According to rVV10, C10H6Cl2N2S2 in P-1 (at 4 GPa) has a minimum optical phonon frequency ω_min at the Γ point (imaginary modes negative) of 76.10 1/cm.

At the r²SCAN level, the niobium gold carbide Nb₂AuC in P6₃/mmc, #194 (biaxial ε∥ = +2%, (112̄0) plane) shows an electronic DOS in a window of about ±0.2 eV centered on the Fermi energy of 0.518 states/eV per atom, a strain energy per atom of 11.95 meV atom⁻¹ and a half-trace of the in-plane stress tensor (compression negative) of 6.367 GPa.